- adsorbed Ti monomer on Al(111) stretched biaxially by 3%: transition-state theory on RPBE with r2SCAN+rVV10's prefactor (remark: not checked against measurements; the prefactor is assumed, and may be tenfold off) exchange frequency per pathway with a surface atom at 25 °C 8.5e+08 s⁻¹, exchange frequency per pathway with a surface atom at 100 °C 4.5e+09 s⁻¹, exchange frequency per pathway with a surface atom at 250 °C 3e+10 s⁻¹, exchange frequency per pathway with a surface atom at 400 °C 8.6e+10 s⁻¹
- a single Co adatom on Cu(110) under 1.5% of biaxial compression: transition-state theory on RPBE with r2SCAN+rVV10's prefactor (remark: not checked against measurements; the prefactor is assumed, and may be tenfold off) exchange frequency per pathway with a surface atom at 25 °C 1.3e+08 s⁻¹, exchange frequency per pathway with a surface atom at 100 °C 9.9e+08 s⁻¹, exchange frequency per pathway with a surface atom at 250 °C 9.9e+09 s⁻¹, exchange frequency per pathway with a surface atom at 400 °C 3.5e+10 s⁻¹